DFT results

Calculations on the reaction Co* + 2 Cl* + C2H6(g) → Co vacancy + CoCl(C2H5)(g) + HCl(g) at a top Co atom (originally bonded to 5 Cl) on (10-14) CoCl2 (surface area of 1.49 nm² per cell) with HSE06-D3(BJ)//r²SCAN+rVV10 (remark: r2SCAN+rVV10 missed its lab check on which materials etch; another spin state is close in energy; its electronic state is in doubt) yield an overall reaction energy per atom removed of 5.00 eV.
Calculations on the aqueous cleavage of the Si-Cl bond of SiH(SiH3)2-Cl (a cluster model of silicon after a halogen's etch) by water (helped by HF) (3 further explicit waters, etchant at 1 mol/L, associative path) with ωB97M-V/C-PCM//B3LYP-D4 (remark: this method missed its lab check; the change with temperature is unreliable; rough, as its top isn't a saddle) yield a log10 of the Eyring rate per bond in s⁻¹ (80 °C, 1 mol/L of etchant) of 5.3.
Calculations on the reaction C4H9S* → C4H9* + S* at a full inhibitor layer of butanethiol (bound by BuSH → C4H9S* + ½ H2; 5.7 per nm²) on bare Ru(0001) surface (A = 1.57 nm² per cell) with r²SCAN+rVV10 (remark: this method missed its lab check on layers' densities and losses) yield an activation barrier of 0.73 eV.
With HSE06 hybrid DFT, we obtain for N_O in amorphous In-Ga-Zn-O (In:Ga:Zn = 10:1:1) (O site with Zn–O = 2.03 Å and In–O = 2.13, 2.16, 2.37 Å before defect formation) (remark: a learned potential made the glass; not checked against measurements, and a related check on crystals missed; a single hole may be bound too weakly; one site in one model) a transition level below conduction band (0/-1) of 0.66 eV and a transition level above valence band (0/-1) of 1.35 eV.